compound  space group  case  theory  remark  result
InGaZnO4  P2/m  (Sn(Ga)–F(i)) defect complex, ordered-cation model, ground-state structure for each q  DD-r2SCAN  not checked against measurements  (+/0) charge transition level above the VBM 1.15 eV; pressure coefficient of the (+1/0) transition level relative to the valence band maximum -30 meV/GPa; pressure coefficient of the energy separation from the (+1/0) level up to the CBM 53 meV/GPa
hcp ruthenium (11-20) surface beneath a thin melt-quenched layer of TaN  -  surface cell of 80 Å², layer of 45 atoms/nm², ensemble average over 2 samples  PBEsol + Boltzmann transport  the same calculation in r2SCAN missed its lab check; a learned potential made the layer  drift-momentum loss fraction 1 − p on electron scattering (specular = 0) 0.723; surface-scattering contribution to the resistivity–thickness product per surface, thick-film limit, averaged over current directions 5.59 μΩ cm nm; excess resistivity × film thickness per surface, thick-film limit, for current flow along [0001] 3.11 μΩ cm nm; excess resistivity × film thickness per surface, thick-film limit, for current flow along [1-100] 8.08 μΩ cm nm
cyclo[CH2CH2CH2CHCH] adsorbed on Si-terminated TiSi(210) (axes b < c < a)  -  -  rev-vdW-DF2  -  longest carbon-carbon bond length in the adsorbate 1.54 Å
gaseous Pt(OAc)2  -  name: bis(acetato)platinum  binary-encounter-Bethe (BEB) theory on Hartree-Fock orbitals with an ωB97M-V threshold  not checked against measurements; Hartree-Fock's electronic state may differ from DFT's  total ionization cross section at an incident electron energy of 10 eV 0.117 Å²; total ionization cross section at an incident electron energy of 12 eV 0.442 Å²; total ionization cross section at an incident electron energy of 15 eV 1.55 Å²; total ionization cross section at an incident electron energy of 20 eV 4.86 Å²; total ionization cross section at an incident electron energy of 30 eV 10.8 Å²; total ionization cross section at an incident electron energy of 50 eV 16.6 Å²
wurtzite BeO  P6_3mc  N(O)  DD-RSH-CAM  the carriers may be the host's own; a charge may not be stable; a further charge may be stable; this method missed its lab check  most positive stable charge state 5 e
regular Si-O bond near the interface of nitrided SiO2 on 4H-SiC(11-20)  -  0.7 Å into the amorphous SiO2 from interface 1, total charge 0, reaction: Si-O + H2 → Si-H + H-O  RPBE  one path at one site in one model; not checked against measurements  forward energy barrier 2.29 eV; activation energy for the reverse reaction, Ea,r 0.48 eV; total-energy change from initial to final state 1.81 eV
dissociation of adsorbed BOH into adsorbed OH and B on Ru(0001)  -  -  r2SCAN+rVV10//rev-vdW-DF2  the same calculation in rev-vdW-DF2 missed its lab check  forward activation barrier from the adsorbed reactant 1.84 eV
CH2N* → HCN* + H* on the Si-terminated tetragonal WSi2(112) surface  -  -  harmonic transition-state theory on rev-vdW-DF2  this method missed its lab check on barriers; the barrier may be too low, as DFT didn't follow the whole path  log10 of the rate constant of the forward reaction in s⁻¹ at 200 °C 1.0; log10 of the rate constant of the forward reaction in s⁻¹ at 300 °C 3.1; log10 of the rate constant of the forward reaction in s⁻¹ at 400 °C 4.7
Ni  Fm-3m  Re on Ni's site  GGA-PBEsol  the same calculation in RPBE missed its lab check  relaxation volume ΔV_rel 3.8 Å³; dE_f/dε for biaxial strain in the (111) plane, tension positive -77 meV/%; formation energy change per unit tensile strain under [100] uniaxial stress -15 meV/%
bond scission of adsorbed CH3N(CH)CH2 that gives CH3NCH2* and CH* on the Al-terminated (100) surface of RuAl  -  -  RPBE//rev-vdW-DF2  -  forward activation barrier from the adsorbed reactant 0.96 eV
β-Si3N4  -  As(i), charge state +2, 1 unpaired electron, free-carrier scattering neglected, directionally averaged  r2SCAN + T-matrix and Boltzmann transport  this method missed its lab check on dopants that give free carriers; the defect's scattering is probably a little low; leaves out scattering by the defect's spin or reorientation; this method makes the pure crystal's conductivity far too high; rough, as an atom is too loosely held to be harmonic  kL (300 K, defect conc. 1e17 cm⁻³) 205 W m⁻¹ K⁻¹; lattice thermal conductivity at 300 K for a defect concentration of 1 × 10¹⁸ cm⁻³ 203 W m⁻¹ K⁻¹; 300 K lattice thermal conductivity at a defect density of 1E19 cm-3 189 W m⁻¹ K⁻¹; lattice thermal conductivity at 300 K for a defect concentration of 1 × 10²⁰ cm⁻³ 123 W m⁻¹ K⁻¹; κL at 300 K with 1 × 10²¹ defects/cm³ 40.5 W m⁻¹ K⁻¹
orthorhombic Ru2Si3  -  -  r2SCAN+rVV10//rev-vdW-DF2  -  heat of formation -0.63 eV/atom
surface reaction Al(CH3CH(CH2)CH3)Br(ads) → Al(CH3CH(CH2)CH3)(ads) + Br(ads) on Al3Ta(110) with Al termination  -  -  harmonic transition-state theory on rev-vdW-DF2  this method missed its lab check on barriers  log10 of the rate constant of the forward reaction in s⁻¹ at 200 °C 8.4; log10 of the rate constant of the forward reaction in s⁻¹ at 300 °C 9.1; log10 of the rate constant of the forward reaction in s⁻¹ at 400 °C 9.6; log10 of the site-normalized backward rate constant in s⁻¹ at unit coverages, 300 °C 12.3
diamond cubic Si  -  (B(Si)–V(Si)) defect complex, lowest-energy configuration for each charge state  HSE  -  relaxation volume (charge state +1, electron reservoir at the VBM) -16.7 Å³; relaxation volume at charge +1, Fermi level at the bottom of the conduction band -19.6 Å³; slope of defect formation energy vs. (001) biaxial tensile strain, charge state +1, Fermi level at VBM 129 meV/%; strain derivative of the defect formation energy for uniaxial stress along [110] (tensile strain positive), charge state +1, EF at the VBM, minimum over defect orientations 11 meV/%; formation energy change per unit tensile strain under [110] uniaxial stress, highest value over orientations, q = +1, EF at the valence band maximum 110 meV/%
reaction Ni(tmeda)Cl2* → NiCl2* + tmeda* on Ni-terminated δ-Ni2Si(100) (axes b < a < c)  -  tmeda: tetramethylethylenediamine  harmonic transition-state theory on RPBE//rev-vdW-DF2  may be bound too weakly, as this method favours another spin; the path may rise further; only an estimate, as no saddle converged  log10 of the rate constant of the forward reaction in s⁻¹ at 200 °C 11.0; log10 of the rate constant of the forward reaction in s⁻¹ at 300 °C 11.4; log10 of the rate constant of the forward reaction in s⁻¹ at 400 °C 11.6; log10 of the site-normalized backward rate constant in s⁻¹ at unit coverages, 300 °C -0.5; log10 of the reactive sticking probability at 300 °C -0.1
a 3-layer stack of GaSe in AbbA CaaC AbbA stacking  -  sites lettered from the bottom, anions in capitals  r2SCAN+rVV10  -  lattice parameter fixed to that of the isolated monolayer 3.751 Å
amorphous TiO2 with 4.1 OH per nm²  -  butanal adsorbed, 1.46 nm² cell  transition-state theory on r2SCAN+rVV10  not checked against measurements; one patch of a glass that a learned potential made  Arrhenius E_des for intact molecular desorption at 250 °C 1.10 eV; lg(A/s⁻¹) for desorption of the undissociated molecule, T = 250 °C 17.7; decadic logarithm of the molecular desorption rate constant in s⁻¹ at 150 °C 4.6; decadic logarithm of the molecular desorption rate constant in s⁻¹ at 250 °C 7.1; decadic logarithm of the molecular desorption rate constant in s⁻¹ at 350 °C 8.8; decadic logarithm of the molecular desorption rate constant in s⁻¹ at 450 °C 10.0
bare CoSi2(111) slab whose topmost trilayer is Si–Co–Si  -  N atom (bonded to 3 H, and to Si of the surface) of intact adsorbed NH3, surface coverage 0.91 nm⁻²  PBEsol ΔSCF on r2SCAN+rVV10 geometries  its lab check passed, but had no case like this  BE(N 1s) relative to the Fermi edge with single-line experimental calibration 401.17 eV
bixbyite In2O3  Ia-3  Zr on In's site next to a vacancy of In, charge -2, on the In site with 6 O at 2.18 Å and the In site with 6 O at 2.13 to 2.23 Å, atom: Zr with 6 O at 1.98 to 2.26 Å, part of the defect  r2SCAN ΔSCF  such values missed their lab check, which had only other elements  Zr 3d core-level binding energy shift relative to substitutional Zr on the In site in charge state +1 -1.34 eV; initial-state Zr 3d binding-energy shift with respect to the Zr_In defect with charge +1 -1.37 eV; final-state contribution to the Zr 3d core-level shift relative to Zr on the In site in charge state +1 0.03 eV
polar dissociation of an isolated RhHF2 molecule to RhF2⁺ and H⁻ by electron impact  -  -  r2SCAN-D4//ωB97X-D3(BJ)  not checked against measurements  thermodynamic threshold (T = 0 K) 12.22 eV
gaseous IrHCl  -  name: chlorohydridoiridium  binary-encounter-Bethe (BEB) theory on Hartree-Fock orbitals with an ωB97M-V threshold  not checked against measurements; Hartree-Fock's electronic state may differ from DFT's  electron-impact ionisation rate coefficient for Maxwellian electrons at kT = 2 eV 3.2e-16 m³/s; electron-impact ionisation rate coefficient for Maxwellian electrons at kT = 3 eV 2.5e-15 m³/s; electron-impact ionisation rate coefficient for Maxwellian electrons at kT = 5 eV 1.5e-14 m³/s; electron-impact ionisation rate coefficient for Maxwellian electrons at kT = 10 eV 7.5e-14 m³/s
gas-phase bond fission of GeF3(OH) yielding GeF2(OH) + F  -  -  PBE0-D3(BJ)//ωB97X-D3(BJ)  not checked against measurements  ΔE_diss(0 K) 5.15 eV
the reaction CHCHCHCHC(C)O* → CCHCHCHC(C)O* + H* on Ir(211)  -  -  optB88-vdW//rev-vdW-DF2  the same calculation in rev-vdW-DF2 missed its lab check  forward activation barrier from the adsorbed reactant 0.87 eV
amorphous indium gallium zinc oxide with an atomic ratio of In:Ga:Zn = 2:1:1  -  O atom (bonded to 3 In and 1 Zn at 2.01 to 2.21 Å), pristine structure from quench run 3  r2SCAN with semicore states  such values missed their lab check; a learned potential made the glass  electric quadrupole coupling constant C_Q of the O-17 nucleus 4.27 MHz